Simulation summary

r2SCAN+rVV10//rev-vdW-DF2 predicts that an adlayer of iPr-dad on Co/Si-terminated CoSi(100) (1.56 nm² cell, iPr-dad: 1,4-diisopropyl-1,4-diazabutadiene) (remark: not checked against measurements; the slab's lower magnetic state isn't used) has an average chemisorption or physisorption energy per adsorbate at 1.3 per nm², negative if bound of -3.13 eV and an average chemisorption or physisorption energy per adsorbate at 1.9 per nm², negative if bound of -2.65 eV.
DFT-LDA predicts that a (101) superlattice of rutile TiO2 and GeO2 (1 and 1 cation planes in turn, stress-free, space group P21/c, the ideal rutile cell's axes) (remark: not checked against measurements) has a length of lattice vector a of 4.447 Å, a length of lattice vector b of 4.452 Å, a lattice parameter c of 2.924 Å, a formula-unit volume of 28.95 Å³ and a maximum angular distortion of the unit cell from 90° of 0.4 °.
harmonic transition-state theory on optB88-vdW//rev-vdW-DF2 predicts that AlClI2(ads) → AlClI(ads) + I(ads) on IrAl(110) with mixed Al/Ir termination (remark: the same calculation in rev-vdW-DF2 missed its lab check on barriers) has a decadic logarithm of the forward rate coefficient in s⁻¹ at 200 °C of 11.9, a decadic logarithm of the forward rate coefficient in s⁻¹ at 300 °C of 11.9, a decadic logarithm of the forward rate coefficient in s⁻¹ at 400 °C of 12.0, a base-10 logarithm of the per-site reverse rate constant in s⁻¹ at 300 °C and unit coverages of 12.1 and a log10 of the reaction probability per incident gas molecule at 300 °C of 0.0.
ωB97X-D3(BJ) predicts that gaseous Si(NMe2)2(OiPr)⁻ (singlet, anion of: bis(dimethylamido)(isopropoxo)silicon) has a center-to-ligand d_min(Si–N) of 1.799 Å, a longest centre–ligand distance r_max(Si–N) of 1.830 Å, a Si–O distance of 1.752 Å, a bond angle ∠(N–Si–N) of 97 °, a smallest angle between Si–N and Si–O bonds at the same Si atom of 93 ° and a widest angle at silicon between Si–N and Si–O bonds of 103 °.
ωB97M-V//ωB97X-D3(BJ) predicts that gaseous Zn(SiMe3) (name: (trimethylsilyl)zinc) has a Zn 4s component of the MO emptied upon vertical ionization of 33 %, a Si 3p component of the MO emptied upon vertical ionization of 29 %, a Si 3s component of the MO emptied upon vertical ionization of 10 %, a H 1s component of the MO emptied upon vertical ionization of 5 %, a portion of the vertically ionised orbital falling outside the shells occupied in the free atoms of 19 % and an rms radius of the hole orbital for vertical ionization of 2.2 Å.
transition-state theory on rev-vdW-DF2//r2SCAN+rVV10 predicts that the reaction O-[C3H9Si]* + Si2Cl6 → O-Si(SiCl3)Cl2* + [C3H9Si]Cl at a full inhibitor layer of (dimethylamino)trimethylsilane (bound by SiMe3(NMe2) + H* → SiC3H9* + C2H7N; 0.7 per nm²) on methylated amorphous SiO2 (a model of SiOCH), with 2.8 Si-CH3 and 1.4 OH per nm² (1.45 nm² cell, gas at 10 Pa) (remark: not checked against measurements; an unconfirmed saddle; one patch of a glass that a learned potential made; the slab may have a lower form; with estimated vibrations) has a log10 of the net rate per site in s⁻¹ at 250 °C, for this reaction in the absence of competing ones of -20.5, a log10 of the net rate per site in s⁻¹ at 400 °C, for this reaction in the absence of competing ones of -16.3 and a log10 of the net rate per site in s⁻¹ at 550 °C, for this reaction in the absence of competing ones of -13.6.
r2SCAN+rVV10 gives a Mo atom (in ClMoO2; bonded to 2 O and Cl, and to 2 O of the surface) of the adsorbed product of the step O-H* + MoO2Cl2 → O-MoO2Cl* + HCl on hydroxylated hexagonal La2O3(0001), with 10.0 OH per nm² (coverage 0.83 per nm²) (remark: one of several forms of this termination; the surface is metastable, as it has a lower form; the product may have lower forms) a minimum Mo–O bond length of 1.70 Å, a longest Mo-O bond distance of 1.75 Å, a bond length d(Mo-Cl) of 2.47 Å, a minimum Mo–O bond distance to the substrate of 1.82 Å, a longest adsorbate–surface Mo–O bond of 2.08 Å and a height z (z = 0 at the top heavy atom of the adsorbate-free surface) of 0.8 Å.
PBEsol + Landauer transport gives the Σ13 (320)[001] symmetric tilt grain boundary in fluorite NiSi2 (remark: the same calculation in r2SCAN missed its lab check on pure metals' clean boundaries) an area-normalized resistance of 3.14 fΩ m², an average reflection probability R of 64.3 % and an area-normalized Landauer conductance of 0.2050 ×10¹⁵ S/m².
rev-vdW-DF2//r2SCAN+rVV10 gives the reaction Ru(tmm)(CO)3 → Ru(tmm)(CO)2* + CO* (Ru(tmm)(CO)3 = tricarbonyl(trimethylenemethane)ruthenium) at a full inhibitor layer of 3-hexyne (bound by hexyne → C6H9* + ½ H2; 3.4 per nm²) on bare W(110) (1.48 nm² cell) (remark: not checked against measurements; a higher saddle may lie on the way) a ΔETS (vs. separated reactants) of 2.49 eV, an Ea from the adsorbed state of 2.90 eV and a change in transition-state energy due to the inhibitor (inhibited − uninhibited, most favorable site on each) of 7.41 eV.
rev-vdW-DF2 predicts that the SiHCH3* → SiCH3* + H* step on the Si-terminated PtSi(011) slab (axes b < a < c) has a dTS(Si-H), breaking bond of 2.35 Å, an imaginary frequency of the transition state (magnitude, rigid slab) of 94 cm⁻¹, a total net Bader charge of the adsorbed species in the TS geometry of 0.42 e and a ZPE correction to the forward barrier of -0.05 eV.
HSE06 on r2SCAN geometries gives an O atom (neighbours Ga at 1.89 Å (which has 4 O), Zn at 2.02 Å (4 O), In at 2.24 Å (6 O), In at 2.35 Å (5 O); 3.54 Å from the defect) at an O vacancy holding one H (charge +1; as H on metal; the missing O was bonded to 3 In and 1 Zn; nearest metals Zn at 1.6 Å, In at 2.1 Å, In at 2.6 Å, Zn at 3.0 Å and In at 3.0 Å) in amorphous In-Ga-Zn oxide (In:Ga:Zn = 5:1:3) (remark: such values missed their lab check; a learned potential made the glass; the sign means little, as η is near 1) a ¹⁷O quadrupole coupling C_Q (eQV_zz/h) of 1.29 MHz and an EFG asymmetry parameter η of 0.97.
ωB97X-D3(BJ) gives gaseous InI3 (name: indium triiodide) a harmonic frequency ω_1 (of 6 modes, lowest first) of 46 cm⁻¹, a harmonic frequency ω_2 (of 6 modes, lowest first) of 49 cm⁻¹, a harmonic frequency ω_3 (of 6 modes, lowest first) of 70 cm⁻¹, a harmonic frequency ω_4 (of 6 modes, lowest first) of 167 cm⁻¹, a harmonic frequency ω_5 (of 6 modes, lowest first) of 256 cm⁻¹ and a harmonic frequency ω_6 (of 6 modes, lowest first) of 257 cm⁻¹.